Compound & Case & Functional & Remark & Result \\
\hline
wurtzite CoO(0001) with 5.7 bridging OH per nm² (a model of cobalt's native oxide) & reaction MoOF4 → MoOF3* + F*, 1.40 nm² cell & rev-vdW-DF2//r²SCAN+rVV10 & not checked against measurements; other bonds change too; this method nearly closes the oxide's gap & energy of the adsorbed products relative to the separated reactants -2.40 eV \\
isolated neutral B–Mn atom pair & μ < 0 if Mn is δ−, lowest-energy electronic solution found & scalar-relativistic r²SCAN & - & dipole moment μ at an interatomic distance of 0.8 Å -0.47 D; dipole moment μ at an interatomic distance of 0.9 Å -0.22 D; dipole moment μ at an interatomic distance of 1 Å 1.58 D; dipole moment μ at an interatomic distance of 1.1 Å 2.71 D; dipole moment μ at an interatomic distance of 1.2 Å 3.33 D; dipole moment μ at an interatomic distance of 1.3 Å 3.60 D \\